Within PBE, TaTiGeSi3 (C2) is found to have a formation energy of -0.45 eV per atom.
Within vdW-DF-cx, the (001) surface of MgO (Fm-3m) (8.4 Å film) is found to have an ionization potential of 5.07 eV. Experiment gives MgO (Fm-3m) an ionisation energy of 9.1 eV (UPS).
Within PET-MAD-S 1.6 (machine-learned potential), the (110) surface of diamond cubic Si (Fd-3m) (7.7 Å film, hydrogen-capped) is found to have an excess energy per unit surface area vs. the bulk and free H2 molecules of 0.239 J m⁻².
Sc8AlGaN10 (P-1) was studied in SevenNet-0 (machine-learned potential), where its transverse sound velocity v_t of the polycrystalline aggregate equals 4.928 km s⁻¹ and its Debye temperature Θ_D from the average sound velocity equals 734.2 K.
Within PBEsol, Nb substituting for Si in CaSnSiO5 (C2/c) (1 in 4) is found to have an energy of substitution of 2.43 eV.
A neutral Al vacancy (site 4 of 4) in Al4BAs5 (Cm) (30-atom cell) was studied in PBE (remark: doubtful), where its total spin moment m_s of the cell equals 0.180 μ_B and its largest atomic spin magnetic moment equals 0.022 μ_B.
Within PBE+D3(BJ), a neutral Se vacancy (V_Se) (site 2 of 4) in W3NbSe8 (Pmm2) (simulation box of 24 atoms) is found to have a density of states within about 0.4 eV of the Fermi energy of 0.225 states/eV per atom.
SrH2 (110) (Fm-3m) (t_film = 8.3 Å) was studied in WC, where its ionization potential equals 3.31 eV.
Within PBE, AlGaCr4C2 (P-6m2) is found to have a density of states within about 0.4 eV of the Fermi energy of 0.905 states/eV per atom.
An In atom occupying a Hg lattice site (In_Hg) in Hg4Te3Se (P-43m) (1 in every 16 substituted) was studied in PBE, where its lattice parameter a equals 6.577 Å, its average distance from the impurity site to the 4 nearest atoms equals 2.832 Å and its ΔV_atom/V_atom equals 0.668 %.
Within PBEsol, In2AlP3 (P1) is found to have a calculated bandgap energy of 1.24 eV.
Within PBEsol, the (0001) surface of Cr2CN (P-3m1) (8.1 Å film) is found to have a magnetic moment of 0.00 Bohr magnetons per atom.
ZnHg2Te3 (010) (Imm2) (t_film = 20.6 Å) was studied in PBE+D3, where its electron affinity equals 4.30 eV.
Within r2SCAN, neutral interstitial F (F_i) in PbTiBa2O6 (P4mm) (30-site supercell, all Δμ = 0 relative to the elemental phases) is found to have a formation energy E_f of -0.35 eV.
HgZnCd2Te4 (Cm) was studied in WC (remark: doubtful: it includes the strain energy of another functional's geometry), where its formation energy equals -0.32 eV per atom.
Within PBE, Sc4AlInN6 (Cm) (remark: doubtful: it includes the strain energy of another functional's geometry) is found to have a formation energy of -1.33 eV per atom.
Within LDA, a 2D slab of 4H-SnS2 (P6_3mc) (1-layer slab) is found to have an energy of cleavage of 0.17 J m⁻².
A Ca atom occupying a Sc lattice site (Ca_Sc) (site 3 of 3) in InSc3N4 (P2/c) (16.7% Ca substitution) was studied in r2SCAN, where its lattice parameter a equals 5.635 Å, its b-axis length equals 6.481 Å, its lattice parameter c equals 5.664 Å, its average distance from the impurity site to the 6 nearest atoms equals 2.366 Å and its ΔV_atom/V_atom equals 3.148 %.
The (010) surface of monoclinic ZrO2 (P21/c) (7.9 Å film) was studied in r2SCAN, where its ionization potential equals 3.80 eV.
A Co atom occupying a Ru lattice site (Co_Ru) in filled skutterudite Ru4LaP12 (1 in every 8 substituted) was studied in SCAN, where its density of states within about 0.4 eV of the Fermi energy equals 0.168 states/eV per atom.
4Hb-TaSe2 (P6_3/mmc) was studied in PBE+D3(BJ), where its density of states within about 0.4 eV of the Fermi energy equals 0.532 states/eV per atom.
A 2D slab of Bi2MnSe2Te2 was studied in PBE, where its lattice parameter a equals 4.232 Å and its thickness t measured between outermost atomic centres equals 10.60 Å.
Within PET-OMAD-S (machine-learned potential), GeSi3C3Sn (Pm) (remark: doubtful: it relaxed to a cell whose proportions differ from the given one's by over 8%) is found to have a volume of 13.9 Å³ per atom.
Within PET-OMAD-S (machine-learned potential), zinc-blende SiGe (F-43m) is found to have a shear modulus (VRH average) of 46.31 GPa, a VRH Young's modulus of 115.7 GPa, an elastic constant C11 of 121.0 GPa, an elastic constant C12 of 54.57 GPa, an elastic constant C44 of 57.87 GPa and a Hill-averaged Poisson ratio of 0.249.
ZrHfSiGeO8 (I-4m2) was studied in PBEsol, where its volume equals 11.3 Å³ per atom.
A Mg atom occupying an Al lattice site (Mg_Al) in Al4Sb2AsP (P-42m) (1 in every 16 substituted) was studied in MS2, where its calculated maximum gap around the Fermi energy equals 0.774 eV and its calculated E_gap (HOMO-LUMO) equals 0.000 eV.
4H-ZnSe (10-10) (t_film = 3.5 Å) was studied in HSE06@PBE, where its calculated lowest direct bandgap equals 3.168 eV. Experimentally, bulk ZnSe (cubic, F-43m) has a band gap of 2.6 eV.
Within PBE, CdMgGe2O6 (R3) is found to have a calculated bandgap energy of 2.48 eV.
The (100) surface of TiPdSi2 (Pmn21) (3.9 Å film) was studied in MACE-MPA-0 (machine-learned potential), where its surface energy γ equals 1.25 J m⁻².
In4CdZnS8 (F-43m) was studied in r2SCAN, where its volume equals 22.4 Å³ per atom.
A Se atom occupying a P lattice site (Se_P) in NbTaAsP (Pc) (25% Se substitution) was studied in PBE, where its lattice parameter a equals 4.844 Å, its b-axis length equals 4.839 Å, its lattice parameter c equals 6.293 Å, its average distance from the impurity site to the 6 nearest atoms equals 2.651 Å and its ΔV_atom/V_atom equals 1.366 %.
Bi4Ag4Se7S (R3m) was studied in PET-OMat-S (machine-learned potential), where its shear modulus (VRH average) equals 16.80 GPa, its VRH Young's modulus equals 45.73 GPa, its maximum phonon frequency at Γ (simulation cell) equals 181.3 1/cm, its ΔE_mix vs. R-3m AgBiSe2 and R-3m AgBiS2 equals 1.987 meV atom⁻¹, its Hill-averaged Poisson ratio equals 0.361 and its polycrystalline longitudinal sound velocity equals 3.163 km s⁻¹.